ordered Hf0.5Ti0.5N (C2/m) was studied in r2SCAN+rVV10, where its average DOS within approximately ±0.2 eV of the Fermi level equals 0.387 states/eV per atom.

Within PBEsol, GaHfZn2 (P4/mmm) is found to have an average DOS within approximately ±0.2 eV of the Fermi level of 0.279 states/eV per atom, a mean Fermi velocity ⟨v_F⟩ of 7.230 10⁵ m/s, a Hill shear modulus of 74.78 GPa, a Young's modulus E in the Hill approximation of 185.4 GPa, an elastic constant C11 of 204.8 GPa and an elastic constant C12 of 86.01 GPa.

Within r2SCAN, RuSi2 (Fm-3m) is found to have an average DOS within approximately ±0.2 eV of the Fermi level of 0.695 states/eV per atom and a mean Fermi velocity ⟨v_F⟩ of 6.008 10⁵ m/s.

Within PBEsol, Ag4CdLa2Tl (P4/mmm) is found to have an average DOS within approximately ±0.2 eV of the Fermi level of 0.679 states/eV per atom.

FeB-type titanium monosilicide (Pnma) (ε_[001] = +1.6%, uniaxial) was studied in vdW-DF-C09, where its average DOS within approximately ±0.2 eV of the Fermi level equals 0.311 states/eV per atom.

Within optB88-vdW, Ni3Sb2Sn2 (C2/m) (lattice parameters set to Ni3Sn2Bi2 values) is found to have an average DOS within approximately ±0.2 eV of the Fermi level of 0.551 states/eV per atom.

Co2FeIn (Fm-3m) (on the lattice of Co2FeAl) was studied in PBE (remark: doubtful), where its average DOS within approximately ±0.2 eV of the Fermi level equals 0.290 states/eV per atom and its spin polarisation near the Fermi level equals 33.76 %.

Within LDA, alpha-titanium is found to have an average DOS within approximately ±0.2 eV of the Fermi level of 1.068 states/eV per atom and a mean Fermi velocity ⟨v_F⟩ of 2.727 10⁵ m/s.